Relaxed structures from a DFT study of Be (P63/mmc); in shear on (0001) along [2-1-10]

They can include metastable forms, forms that only their symmetry keeps from distorting, and reference structures, such as a clean host or a free molecule. Many lattices were held, and may come from another functional.

The crystal (Be), relaxed in r2SCAN with its shear strain held at 1.4% and its other strains free:
{"group": "C2/c", "cell": {"a": 2.263, "b": 3.92, "c": 3.571, "beta": 90.8}, "sites": [["Be", "4e", 0, 0.3334, 0.75]]}

The crystal (Be), relaxed in r2SCAN with its shear strain held at 3.5% and its other strains free:
{"group": "C2/c", "cell": {"a": 2.26, "b": 3.922, "c": 3.576, "beta": 92.0}, "sites": [["Be", "4e", 0, 0.3341, 0.25]]}

The crystal (Be), relaxed in r2SCAN with its shear strain held at 7% and its other strains free:
{"group": "C2/c", "cell": {"a": 2.254, "b": 3.925, "c": 3.594, "beta": 93.99}, "sites": [["Be", "4e", 0, 0.3356, 0.25]]}

The crystal (Be), relaxed in r2SCAN with its shear strain held at 10.5% and its other strains free:
{"group": "C2/c", "cell": {"a": 2.244, "b": 3.93, "c": 3.622, "beta": 95.94}, "sites": [["Be", "4e", 0, 0.3384, 0.25]]}

The crystal (Be), relaxed in r2SCAN with its shear strain held at 14% and its other strains free:
{"group": "C2/c", "cell": {"a": 2.231, "b": 3.936, "c": 3.657, "beta": 97.85}, "sites": [["Be", "4e", 0, 0.342, 0.75]]}

The crystal (Be), relaxed in r2SCAN with its shear strain held at 15.75% and its other strains free:
{"group": "C2/c", "cell": {"a": 2.225, "b": 3.939, "c": 3.677, "beta": 98.79}, "sites": [["Be", "4e", 0, 0.3443, 0.25]]}

The crystal (Be), relaxed in r2SCAN with its shear strain held at 21% and its other strains free:
{"group": "C2/c", "cell": {"a": 2.208, "b": 3.949, "c": 3.745, "beta": 101.55}, "sites": [["Be", "4e", 0, 0.353, 0.75]]}

The crystal (Be), relaxed in r2SCAN with its shear strain held at 19.25% and its other strains free:
{"group": "C2/c", "cell": {"a": 2.213, "b": 3.946, "c": 3.721, "beta": 100.64}, "sites": [["Be", "4e", 0, 0.3498, 0.25]]}

The crystal (Be), relaxed in r2SCAN with its shear strain held at 17.5% and its other strains free:
{"group": "C2/c", "cell": {"a": 2.219, "b": 3.943, "c": 3.699, "beta": 99.72}, "sites": [["Be", "4e", 0, 0.3469, 0.75]]}

The crystal (Be), relaxed in PBEsol with its shear strain held at 1.4% and its other strains free:
{"group": "C2/c", "cell": {"a": 2.257, "b": 3.911, "c": 3.561, "beta": 90.8}, "sites": [["Be", "4e", 0, 0.3334, 0.75]]}

The crystal (Be), relaxed in PBEsol with its shear strain held at 3.5% and its other strains free:
{"group": "C2/c", "cell": {"a": 2.255, "b": 3.912, "c": 3.566, "beta": 92.0}, "sites": [["Be", "4e", 0, 0.334, 0.75]]}

The crystal (Be), relaxed in PBEsol with its shear strain held at 7% and its other strains free:
{"group": "C2/c", "cell": {"a": 2.249, "b": 3.915, "c": 3.585, "beta": 93.99}, "sites": [["Be", "4e", 0, 0.3355, 0.25]]}

The crystal (Be), relaxed in PBEsol with its shear strain held at 10.5% and its other strains free:
{"group": "C2/c", "cell": {"a": 2.239, "b": 3.919, "c": 3.613, "beta": 95.94}, "sites": [["Be", "4e", 0, 0.3382, 0.75]]}

The crystal (Be), relaxed in PBEsol with its shear strain held at 14% and its other strains free:
{"group": "C2/c", "cell": {"a": 2.227, "b": 3.925, "c": 3.649, "beta": 97.85}, "sites": [["Be", "4e", 0, 0.3417, 0.25]]}

The crystal (Be), relaxed in PBEsol with its shear strain held at 15.75% and its other strains free:
{"group": "C2/c", "cell": {"a": 2.22, "b": 3.927, "c": 3.669, "beta": 98.79}, "sites": [["Be", "4e", 0, 0.344, 0.75]]}

The crystal (Be), relaxed in PBEsol with its shear strain held at 21% and its other strains free:
{"group": "C2/c", "cell": {"a": 2.201, "b": 3.936, "c": 3.737, "beta": 101.54}, "sites": [["Be", "4e", 0, 0.3524, 0.25]]}

The crystal (Be), relaxed in PBEsol with its shear strain held at 19.25% and its other strains free:
{"group": "C2/c", "cell": {"a": 2.207, "b": 3.933, "c": 3.713, "beta": 100.64}, "sites": [["Be", "4e", 0, 0.3493, 0.75]]}

The crystal (Be), relaxed in PBEsol with its shear strain held at 17.5% and its other strains free:
{"group": "C2/c", "cell": {"a": 2.213, "b": 3.93, "c": 3.691, "beta": 99.72}, "sites": [["Be", "4e", 0, 0.3465, 0.75]]}

The crystal (Be), relaxed in RPBE with its shear strain held at 1.4% and its other strains free:
{"group": "C2/c", "cell": {"a": 2.283, "b": 3.955, "c": 3.595, "beta": 90.8}, "sites": [["Be", "4e", 0, 0.3334, 0.25]]}

The crystal (Be), relaxed in RPBE with its shear strain held at 3.5% and its other strains free:
{"group": "C2/c", "cell": {"a": 2.281, "b": 3.957, "c": 3.601, "beta": 92.0}, "sites": [["Be", "4e", 0, 0.334, 0.25]]}

The crystal (Be), relaxed in RPBE with its shear strain held at 7% and its other strains free:
{"group": "C2/c", "cell": {"a": 2.275, "b": 3.959, "c": 3.619, "beta": 93.99}, "sites": [["Be", "4e", 0, 0.3355, 0.25]]}

The crystal (Be), relaxed in RPBE with its shear strain held at 10.5% and its other strains free:
{"group": "C2/c", "cell": {"a": 2.265, "b": 3.963, "c": 3.648, "beta": 95.94}, "sites": [["Be", "4e", 0, 0.3381, 0.25]]}

The crystal (Be), relaxed in RPBE with its shear strain held at 14% and its other strains free:
{"group": "C2/c", "cell": {"a": 2.253, "b": 3.969, "c": 3.684, "beta": 97.85}, "sites": [["Be", "4e", 0, 0.3416, 0.25]]}

The crystal (Be), relaxed in RPBE with its shear strain held at 15.75% and its other strains free:
{"group": "C2/c", "cell": {"a": 2.247, "b": 3.971, "c": 3.705, "beta": 98.79}, "sites": [["Be", "4e", 0, 0.3438, 0.25]]}

The crystal (Be), relaxed in RPBE with its shear strain held at 21% and its other strains free:
{"group": "C2/c", "cell": {"a": 2.232, "b": 3.978, "c": 3.775, "beta": 101.54}, "sites": [["Be", "4e", 0, 0.3523, 0.25]]}

The crystal (Be), relaxed in RPBE with its shear strain held at 19.25% and its other strains free:
{"group": "C2/c", "cell": {"a": 2.236, "b": 3.976, "c": 3.75, "beta": 100.63}, "sites": [["Be", "4e", 0, 0.3492, 0.25]]}

The crystal (Be), relaxed in RPBE with its shear strain held at 17.5% and its other strains free:
{"group": "C2/c", "cell": {"a": 2.241, "b": 3.974, "c": 3.726, "beta": 99.72}, "sites": [["Be", "4e", 0, 0.3464, 0.25]]}
